Computed values

Compound	Symmetry	Method	Interchain binding energy [meV/Å]
TeSe2	C2	r2SCAN+rVV10	154
orthorhombic S2Si	-	r2SCAN+D3	115